DFT results

ωB97M-V/SMD//B3LYP-D4 predicts that the third transition structure along the Si–N scission pathway for the aqueous reaction of OH⁻ with silicon nitride modeled as a Si(OH)₃-NH₂ cluster (2 further explicit waters, etchant at 1 mol/L, associative path; at this point: H transfer) has a bond order (Wiberg) of the Si–N linkage to the departing fragment of 0.36, a central Si atomic charge (IAO) of 1.84 e and an IAO-derived partial atomic charge on the N being displaced of -0.76 e.
r2SCAN+rVV10 on rev-vdW-DF2 geometries gives an ordered monolayer of the carboxylic acid C13H23F3O2 (R-COOH → RCOO* + ½ H2, R = 12,12,12-trifluorododecyl) on adsorbate-free TiN(100) (remark: not checked against measurements; a small difference, which magnifies errors) a differential reaction energy per molecule from 3.20 to 3.74 molecules/nm² (negative = favorable) of -3.7 eV and a differential reaction energy per molecule from 3.74 to 4.48 molecules/nm² (negative = favorable) of -3.9 eV.
r2SCAN+rVV10 on rescaled r2SCAN geometries gives Ar migration by the interstitial mechanism in TiAl3 [I4/mmm] (at rest Ar takes a site of Al and pushes that atom out) (remark: not checked against measurements; the lowest interstitial has a host atom off its site, which may take a high barrier to reach; in the undisturbed crystal it would dissolve less, bind to vacancies much more strongly and perhaps move faster; reaching this path from the most stable site may cost more) an Em (3D diffusion, without ZPE) of 1.88 eV and an activation energy for three-dimensional migration including r2SCAN zero-point energy of 1.89 eV.
harmonic transition-state theory on r2SCAN+rVV10//rev-vdW-DF2 gives the reaction Si2H6* → SiH3SiH2* + H* on Co/Si-terminated CoSi(100) precovered with 0.6 iPr-dad per nm² (1.56 nm² cell, iPr-dad: 1,4-diisopropyl-1,4-diazabutadiene) (remark: the same calculation in rev-vdW-DF2 missed its lab check on clean surfaces' barriers; the slab's lower magnetic state isn't used) a log10 of the reverse reaction rate per site in s⁻¹ at unit coverages and 300 °C of 4.2 and a log₁₀ of the reaction probability per gas-surface collision at 300 °C, without blocking by the layer of 0.0.